Simulation summary

Crystal; Space group; System; Functional; Remark; Result
the aqueous cleavage of the Si-O bond of SiH3-OSiH3 (a cluster model of hydrogen silsesquioxane) by water (helped by H3PO4); -; 3 further explicit waters, etchant at 1 mol/L, direct path with no adduct; r²SCAN-D4/SMD//B3LYP-D4; this method missed its lab check; "Gibbs free energy of activation ΔG‡ at 25 °C for the greatest climb from the reactants or any previously reached minimum 69.9 kJ mol⁻¹; log10 of the Eyring rate constant per bond (s⁻¹) at 25 °C and 1 M etchant 0.6"
surface reaction CH3CH2CHC* → CH3CHCHC* + H* on the Al-terminated γ-TiAl(110) surface; -; -; harmonic transition-state theory on r²SCAN+rVV10//rev-vdW-DF2; "the same calculation in rev-vdW-DF2 missed its lab check on barriers; the slab's lower magnetic state isn't used"; "log10 of the forward rate constant in s⁻¹ at 200 °C 2.8; log10 of the forward rate constant in s⁻¹ at 300 °C 4.6; log10 of the forward rate constant in s⁻¹ at 400 °C 5.9; log10 of the site-normalized backward rate constant in s⁻¹ at unit coverages, 300 °C 2.1"
the aqueous cleavage of the In-P bond of In(OH)2(H2O)-PH2 (a cluster model of InP) by water; -; 2 further explicit waters, in pure water, hydrolysis; DLPNO-CCSD(T)/CBS//B3LYP-D4 plus ωB97M-V/SMD solvation; "this method missed its lab check; the change with temperature is unreliable; the metal has fewer neighbors than in many solids, so may react far more easily than its film; the metal may hold too few waters; ωB97M-V's barriers on metals are below measured ones"; "log10 of the pseudo-first-order Eyring rate constant per bond in s⁻¹ at 80 °C in pure water -3.6; log10 of the pseudo-first-order Eyring rate constant per bond in s⁻¹ at 160 °C in pure water -2.4"
5-layer stack of WS2 in AbA BcB AbA BaB CbC stacking; -; anion positions in capital letters, lowest atomic plane first; HSE06 on r²SCAN+rVV10 geometries; not checked against measurements; "valence band maximum at the Γ point with respect to the top-surface vacuum level -5.465 eV; projected weight of the highest-energy valence band state on layer 1 from the bottom 8 %; projected weight of the highest-energy valence band state on layer 2 from the bottom 35 %; projected weight of the highest-energy valence band state on layer 3 from the bottom 36 %; projected weight of the highest-energy valence band state on layer 4 from the bottom 18 %; projected weight of the highest-energy valence band state on layer 5 from the bottom 3 %"
YCI; C2/m, No. 12; after r2SCAN structural relaxation, unit cell with b < a < c; r²SCAN+SOC; without dispersion, so weakly bound layers or chains may lie too far apart; average Fermi velocity 5.52 ×10⁵ m/s
aqueous half-reaction [Ce(C2O4)(H2O)6]²⁺ + e⁻ ⇌ [Ce(C2O4)(H2O)6]⁺; -; ligand, in any protonation state: oxalate; ωB97M-V/C-PCM//B3LYP-D4 with no outer waters and a literature proton hydration energy; the same calculation in ωB97M-V/SMD missed its lab check; E° vs SHE 2.48 V
gas-phase reaction SiBrI3 → SiBrI2 + I; -; -; r²SCAN+rVV10//PBE0-D3(BJ); -; ΔHr(T = 298 K) 260.3 kJ mol⁻¹
amorphous Ta2O5 surface with an OH density of 4.7 nm⁻²; -; "bis(ethylcyclopentadienyl)ruthenium adsorbed on a full inhibitor layer of aniline (bound by aniline + OH* → C6H6N* + H2O; 3.9 per nm²), 1.27 nm² periodic slab, gas held at 10 Pa"; transition-state theory on ωB97M-V//r²SCAN+rVV10; "not checked against measurements; one patch of a glass that a learned potential made; the slab has a lower form; with estimated vibrations"; base-10 logarithm of the equilibrium fractional coverage of the intact adsorbate at 250 °C, without reactions -6.8
rearranged bare (010) surface of β-Ga2O3 after chlorine replaces 7.3 oxygen atoms per square nanometer in a ratio of 2 Cl to one O; -; removal of one surface atom as GaCl3(g), 1.37 nm² surface cell; RPBE//r²SCAN+rVV10; "not checked against measurements; a rebuilt layer, which a real surface needn't reach; an upper bound"; E_rem, lowest value among the sites found, any ligands sourced from the surface 0.23 eV
Ta(NH2)Cl(ads) on nitrogen-terminated ε-TaN(10-11); -; -; RPBE//rev-vdW-DF2; the same calculation in rev-vdW-DF2 missed its lab check; ΔE_form (ref. Ta(s), HCl(g), NH3(g), H2(g)) -2.50 eV
detachment of the CH2CHCHCHCHCH ring from Ru(cyclo[CH2CHCHCHCHCH])(CO)3* on Ru(10-11), with the ring and Ru(CO)3 both remaining adsorbed; -; -; harmonic transition-state theory on r²SCAN+rVV10//rev-vdW-DF2; "the same calculation in rev-vdW-DF2 missed its lab check on barriers; the barrier may be too low, as DFT didn't follow the whole path"; "log10 of the forward rate constant in s⁻¹ at 200 °C 10.8; log10 of the forward rate constant in s⁻¹ at 300 °C 11.3; log10 of the forward rate constant in s⁻¹ at 400 °C 11.6"
α-aluminum oxide; -; Cl_O-Cl_O pair, charge +2, atom: O with 3 Al at 1.78 to 1.90 Å, 2.2 Å from the defect; r²SCAN ΔSCF; such values missed their lab check; "O 1s core-electron binding energy shift (ΔCEBE) relative to the pristine lattice -0.44 eV; O 1s BE shift due to initial-state effects, relative to the perfect lattice -0.43 eV; ΔEB(O 1s) due to final-state effects (vs. the pristine host) -0.01 eV"